Compound  System  Theory  Remark  Result
missing O atom with S added, near the boundary of amorphous SiO2 on amorphous InGaZnO4 (model 2)  2.3 Å into the amorphous InGaZnO4 from interface 1  DFT-HSE06  one site in one model; includes a wider rearrangement of the stack; not checked against measurements  binding energy (positive if bound) relative to a free S atom (charge 0 before and after) 4.59 eV
O-deficient site (V_O) with added S close to the a-Al2O3/a-InGaZnO4 interface  1.5 Å into the amorphous InGaZnO4 from interface 1  HISS  one site in one model; the carrier is trapped on other atoms nearby; not checked against measurements  binding energy (positive if bound) relative to a free S atom (charge +1 before and after) 3.32 eV; binding energy (positive if bound) relative to a free S atom (charge 0 before and after) 4.90 eV; binding energy (positive if bound) relative to a free S atom (Fermi level at the CBM of amorphous InGaZnO4) 4.90 eV